{"formula": "amorphous phase of In-Ga-Zn-O with 1:2:1 cation stoichiometry", "case": "O atom (of a hydroxyl; neighbours Zn at 2.03 Å (which has 4 O), In at 2.14 Å (6 O), In at 2.44 Å (6 O); H at 0.973 Å; 0.97 Å from the defect) at interstitial H (charge +1; as a hydroxyl; nearest metals Zn at 2.4 Å, In at 2.6 Å, In at 2.6 Å, Ga at 2.9 Å and Ga at 3.0 Å), 1 eV broadening, energy scale calibrated to ZnO's measured peak", "xc": "r2SCAN with a full core hole", "remark": "not checked against measurements; a learned potential made the glass", "peak cross-section of the O K-edge absorption (1st of 2 peaks) [Mb]": 1.16, "peak cross-section of the O K-edge absorption (2nd of 2 peaks) [Mb]": 0.66}
{"formula": "AlCl3 adsorbed on α-quartz SiO2(0001) with 9.7 × 10¹⁴ geminal silanols per cm²", "case": "coverage 0.70 per nm², intact", "xc": "rev-vdW-DF2//r2SCAN+rVV10", "remark": "the same calculation in r2SCAN+rVV10 missed its lab check", "adsorption energy (against half a free Al2Cl6 molecule) [eV]": -0.81}
{"formula": "pristine Ru(0001)", "case": "reaction Ti(NMe2)4 → C8H23N4Ti* + H* (by C-H scission; Ti(NMe2)4 = tetrakis(dimethylamido)titanium) at a full inhibitor layer of aniline (bound by aniline → C6H6N* + ½ H2; 1.9 per nm²), less one molecule per cell,, 1.57 nm² cell", "xc": "optB88-vdW//r2SCAN+rVV10", "remark": "not checked against measurements", "transition-state energy (relative to the separated reactants) [eV]": -1.62, "activation barrier (from the adsorbed state) [eV]": 0.52, "shift of the transition-state energy by the inhibitor (inhibited less uninhibited surface, each at its best site) [eV]": 0.91, "reaction energy (from the separated reactants to the adsorbed products) [eV]": -2.56}
{"formula": "polar orthorhombic (Pca21) Hf0.5Zr0.5O2 with Lu on 6.25% of the cation sites and compensating vacancies on 1.56% of the O sites", "case": "(001) film at 0% biaxial strain, one quasi-random Hf15Zr15Lu2O63 cell", "xc": "r2SCAN+rVV10", "density [g/cm³]": 8.309, "effective polar phonon frequency [cm-1]": 306}
{"formula": "elementary step TiCl4* + AlCl3* → AlCl4* + TiCl3* on Al-terminated Al3Ti(110)", "xc": "RPBE//rev-vdW-DF2", "remark": "the program warned about an electronic state; close to its periodic image, so may depend on the cell's size; only an estimate, as no saddle converged", "activation barrier from the separately adsorbed reactants [eV]": 1.34}
{"formula": "monoclinic (P21/c) ZrO2 with Gd on 12.5% of the cation sites, Si on 6.25% of the cation sites and compensating vacancies on 3.12% of the O sites", "case": "stress-free, one quasi-random Zr26Gd4Si2O62 cell", "xc": "GGA-PBEsol", "remark": "not checked against measurements", "mean optical permittivity": 4.99}
{"formula": "titanium monosilicide (TiSi)", "sg": "Pnma", "case": "randomly distributed Ti_Si substitutional defects, 3.1 per 100 lattice sites, or 6% of the Si sites, atoms at rest, averaged over directions", "xc": "r2SCAN + Kubo-Greenwood on PBEsol geometries", "remark": "not checked against measurements; may be somewhat high, as the method gives the perfect crystal a resistivity too; the host has few or slow carriers, so it may be off severalfold; run without spin, though such a defect may be magnetic", "residual resistivity [μΩ cm]": 156, "residual resistivity per defect concentration [μΩ cm per % of sites]": 50}
{"formula": "elementary step MoO2Cl2(ads) + Si(ads) → MoO2Cl(ads) + SiCl(ads) on the Si-terminated (110) surface of Mo5Si3", "xc": "r2SCAN+rVV10//rev-vdW-DF2", "remark": "the same calculation in rev-vdW-DF2 missed its lab check; a lower minimum lies just before the saddle", "activation barrier from the separately adsorbed reactants [eV]": 0.66}